HSE06 (relaxed in HSE06) gives O at an interstitial site in amorphous In-Zn oxide (In:Zn = 5:1 at. ratio) (at a site where it rests at charge 0 as a peroxide ion, with O bonded to In at 2.31 Å, In at 2.36 Å, In at 2.42 Å, and O bonded to Zn at 2.06 Å, In at 2.20 Å, In at 2.39 Å, Fermi level at the conduction band minimum, against ½O2) (remark: a learned potential made the glass; not checked against measurements, and a related check on crystals missed; one site in one model; a lower form of another sort isn't counted) a formation energy (charge -1) of 0.72 eV.

HSE06 predicts that the fluorine-on-oxygen substitutional defect in InGaZnO$_4$ (amorphous, low density, 5.24 g/cm³) (mean for 3 sites with 1 gallium and 1 zinc next to the defect anion, Fermi level at the bottom of the conduction band, ½F$_2$ and ½O$_2$ as references) (remark: a learned potential made the glass; not checked against measurements; some of its traps are shallow in r2SCAN, and may ionise in a larger cell) has a formation energy (charge -1) of 0.57 eV.

RPBE//rev-vdW-DF2 gives C2 adsorbed on Al/Sc-terminated Al3Sc(111) precovered with 13.8 Al per nm² (1.16 nm² cell) (remark: the same calculation in rev-vdW-DF2 missed its lab check on clean surfaces) a formation energy (against CH4(g) and H2(g)) of 4.57 eV.

r²SCAN+rVV10//rev-vdW-DF2 gives cyclo[CH2CH2CH2CH2CH2CH] adsorbed on Rh(111) (remark: the same calculation in rev-vdW-DF2 missed its lab check; the slab's lower magnetic state isn't used) a formation energy (against CH4(g) and H2(g)) of 3.97 eV.

r2SCAN gives an O vacancy in amorphous In-Ga oxide (In:Ga = 1:2) (mean over sites, Fermi level at the conduction band minimum, against ½O2) (remark: a learned potential made the glass; not checked against measurements) a formation energy (charge +2) of 3.57 eV.

HISS gives interstitial F in amorphous In-Ga-Zn oxide (In:Ga:Zn = 2:1:3) (at a site where it rests at charge -1 as a fluoride ion, with F bonded to Zn at 2.08 Å, Zn at 2.08 Å, Zn at 2.37 Å, Fermi level at the conduction band minimum, against ½F2) (remark: a learned potential made the glass; not checked against measurements; one site in one model) a formation energy (charge -1) of -3.35 eV.

rev-vdW-DF2 gives Ir(CO)$_3$ on Ir(211) (remark: this method missed its lab check) a formation energy (against Ir(s), CH4(g), H2O(g) and H2(g)) of 2.45 eV.

DD-PBE0 gives an interstitial H2O (molecular or as 2 OH) in a-In-Ga-Zn-O with In:Ga:Zn = 3:1:2 (at a site beside a void where it rests at charge 0 as two hydroxyls, with O bonded to Zn at 1.97 Å, Zn at 2.04 Å, In at 2.34 Å, and O bonded to Zn at 1.95 Å, Zn at 2.16 Å, In at 2.28 Å, Fermi level at the conduction band minimum, against water vapour) (remark: a learned potential made the glass; not checked against measurements, and a related check on crystals missed; without dispersion; one site in one model) a formation energy (charge 0) of -0.40 eV.

optB88-vdW//rev-vdW-DF2 gives SiHN(CH3)2 adsorbed on Si-terminated ZrSi2(021) (axes c < a < b) (remark: the same calculation in rev-vdW-DF2 missed its lab check) a formation energy (against CH4(g), NH3(g), SiH4(g) and H2(g)) of 0.56 eV.

r²SCAN+rVV10//rev-vdW-DF2 predicts that CCHCO adsorbed on Ru(10-15) (remark: the same calculation in rev-vdW-DF2 missed its lab check) has a formation energy (against CH4(g), H2O(g) and H2(g)) of 3.27 eV.

r2SCAN predicts that F at an interstitial site in amorphous In-Ga oxide (In:Ga = 1:5 at. ratio) (site where it relaxes to a fluoride ion in the -1 charge state, F coordinated to Ga (1.96 Å) and In (2.22 Å), Fermi level at the CBM, relative to ½F$_2$) (remark: a learned potential made the glass; not checked against measurements; one site in one model) has a formation energy (charge -1) of -3.08 eV.

HSE06 gives an O$_2$ molecule at an interstitial site in amorphous InGaZnO with an In:Ga:Zn ratio of 1:3:2 (void-adjacent site where it sits as triplet O$_2$ in charge state 0, neither O bonded to a metal, E$_F$ at the CBM, relative to O$_2$ gas) (remark: a learned potential made the glass; not checked against measurements, and a related check on crystals missed; without dispersion; one site in one model) a formation energy (charge 0) of 0.83 eV, a formation energy (charge -1) of 0.59 eV and a formation energy (charge -2) of 0.14 eV.